Calculations on a nanosheet of Nb5S8 with r2SCAN meta-GGA (remark: doubtful) yield a near-Fermi-level density of states (DOS, window half-width ≈ 0.2 eV) of 0.324 states/eV per atom.

With PBE+SOC, we obtain for TiNbC2 [P4/mmm, tetragonal] (+3% biaxial strain in the (001) plane) a near-Fermi-level density of states (DOS, window half-width ≈ 0.2 eV) of 0.342 states/eV per atom and an average v_F of 6.221 10⁵ m/s.

Calculations on Li2Sn2C3 [R3m, rhombohedral] (at 2 GPa) with DFT (PBEsol) yield a near-Fermi-level density of states (DOS, window half-width ≈ 0.2 eV) of 0.319 states/eV per atom.

Calculations on TaPF [P3m1] (-1% uniaxial strain along [1-100]) with DFT-LDA yield a near-Fermi-level density of states (DOS, window half-width ≈ 0.2 eV) of 0.624 states/eV per atom, an average v_F of 3.853 10⁵ m/s, a strain-induced change in total energy of 0.705 meV per atom and a uniaxial stress σ (positive in tension) of -1.500 GPa.